Task: estimate the DD-RSH-CAM result for a Ge self-interstitial in α-GeTe.
Answer: (2+/0) thermodynamic transition level above the valence band edge 0.12 eV, (2+/0) thermodynamic transition level below the conduction band edge 0.44 eV, acceptor ionization energy (0/-) 0.47 eV and (0/-) thermodynamic transition level below the conduction band edge 0.09 eV

Task: estimate the HSE06 hybrid DFT result for a Te vacancy in orthorhombic RuTe2.
Answer: (-/2-) thermodynamic transition level above the valence band edge 0.63 eV and (-/2-) thermodynamic transition level below the conduction band edge 0.45 eV

Task: estimate the HSE06 hybrid DFT result for a Se vacancy in monoclinic Tl2HfSe3 (space group No. 11) (on the 2e position, fractional coordinates 0.13, 0.25, 0.69) (remark: further charges may be stable).
Answer: (2+/+) thermodynamic transition level above the valence band edge 0.53 eV, (2+/+) thermodynamic transition level below the conduction band edge 0.49 eV, (+/0) thermodynamic transition level above the valence band edge 0.73 eV and donor ionization energy (+/0) 0.30 eV

Q: What does r2SCAN meta-GGA give for interstitial Ag in amorphous HfO2 (mean over sites) (remark: the same calculation in HSE06 failed its lab check; a learned potential made the glass)?
A: The (3+/2+) thermodynamic transition level above the valence band edge is 0.74 eV and the (3+/+) thermodynamic transition level above the valence band edge is 0.50 eV.

Task: estimate the HSE06 hybrid DFT result for Sn replacing Bi in monoclinic Ca2BiF (space group No. 14) (remark: further charges may be stable).
Answer: (+/0) thermodynamic transition level above the valence band edge 0.02 eV, donor ionization energy (+/0) 1.54 eV, acceptor ionization energy (0/-) 0.32 eV and (0/-) thermodynamic transition level below the conduction band edge 1.24 eV

Q: What does HSE06 hybrid DFT give for a H interstitial defect in orthorhombic Sr3SnAs4 (space group No. 62)?
A: The (+/-) thermodynamic transition level above the valence band edge is 0.52 eV and the (+/-) thermodynamic transition level below the conduction band edge is 0.62 eV.

Q: What does r2SCAN with HSE06 band edges give for Ba replacing Rb in tetragonal RbNbO3 (space group No. 99) (remark: further charges may be stable)?
A: The (+/0) thermodynamic transition level above the valence band edge is 3.05 eV.

Q: What does r2SCAN with HSE06 band edges give for a Mg self-interstitial in CaFe2O4-type MgAl2O4 (remark: further charges may be stable)?
A: The (2+/+) thermodynamic transition level above the valence band edge is 5.43 eV, the (2+/+) thermodynamic transition level below the conduction band edge is 1.71 eV, the (+/0) thermodynamic transition level above the valence band edge is 6.11 eV and the donor ionization energy (+/0) is 1.03 eV.

Q: What does r2SCAN with HSE06 band edges give for Nb on Mg's site in Mg4Nb2O9 (space group P-3c1) (site 4d at 1/3 2/3 0.31)?
A: The acceptor ionization energy (0/-) is 4.61 eV, the (0/-) thermodynamic transition level below the conduction band edge is 0.66 eV, the (-/2-) thermodynamic transition level above the valence band edge is 5.22 eV and the (-/2-) thermodynamic transition level below the conduction band edge is 0.05 eV.

Task: estimate the HSE06 hybrid DFT result for interstitial H in IrSbS (space group Pbca).
Answer: (+/-) thermodynamic transition level above the valence band edge 1.62 eV and (+/-) thermodynamic transition level below the conduction band edge 0.47 eV

Task: estimate the r2SCAN with HSE06 band edges result for a Nb vacancy in rhombohedral Li4TaNb3O12 (space group No. 146) (3a site at (0, 0, 0.86)).
Answer: (3+/2+) thermodynamic transition level above the valence band edge 0.06 eV

Q: What does HSE06 hybrid DFT give for Mg vacancy in Ag2MgSiS4 (space group I-4) (remark: further charges may be stable)?
A: The (2+/0) thermodynamic transition level above the valence band edge is 0.16 eV.